SnGeSTe [#160], Sb_Te defect, 1 in every 7 substituted; PW91 (remark: doubtful: it includes the strain energy of another functional's geometry); substitution energy E_sub: 1.02 eV